Calculated properties

| compound | space group | system | method | result |
|---|---|---|---|---|
| Ti2N | P-3m1 | on the lattice of Hf2N | HSE12s | lowest optical phonon at the zone centre (negative if imaginary) 188.8 cm⁻¹ |
| Na2ZnSnSTe3 | Cm | keeping the Ag2ZnSnSTe3 lattice | PET-OMat-S (machine-learned potential) | lowest optical phonon at the zone centre (negative if imaginary) 11.21 cm⁻¹ |
| Al4PAsSb2 | Pmm2 | - | SevenNet-l3i5 (machine-learned potential) | lowest optical phonon at the zone centre (negative if imaginary) 65.55 cm⁻¹ |
| MgNb2Rh3 | P4/mmm | - | GGA-PBEsol | lowest optical phonon at the zone centre (negative if imaginary) 85.99 cm⁻¹ |
| Ti3Zn2Si | P4/mmm | - | GGA-PBEsol | lowest optical phonon at the zone centre (negative if imaginary) 108.1 cm⁻¹; resistivity from phonons at 300 K (in the basal plane) 22.28 μΩ cm; resistivity from phonons at 300 K (along c) 100.6 μΩ cm; electron-phonon coupling constant λ 0.497; electrons' mean free path at 300 K 3.856 nm |
| Mo3Ni2 | C2/m | - | HSE | lowest optical phonon at the zone centre (negative if imaginary) 125.4 cm⁻¹ |
| LiIrS2 | P-3m1 | - | HISS | lowest optical phonon at the zone centre (negative if imaginary) 156.5 cm⁻¹ |
| PdCu4Sb | F-43m | +2.25% shear deformation between [001] and [110] | GGA-PBEsol | lowest optical phonon at the zone centre (negative if imaginary) 31.05 cm⁻¹ |